Calculated properties

r2SCAN+U+rVV10 run on AgPdMoCl₆ [#12], gap: HSE06, wavelength: 589, thickness: 500 finished: theoretical E_P at the smallest direct gap = 0.00 eV
DFT (r2SCAN) run on Na₂Si₂S₅ [#63], gap: HSE06, wavelength: 589, thickness: 500 finished: theoretical E_P at the smallest direct gap = 0.29 eV
r2SCAN+U run on Mg2CoO3 [Immm], gap: HSE06, wavelength: 400, thickness: 500 finished: theoretical E_P at the smallest direct gap = 0.05 eV
r2SCAN+rVV10 run on K4SeS2 [R-3m], gap: G0W0, wavelength: 589, thickness: 500 finished: theoretical E_P at the smallest direct gap = 0.00 eV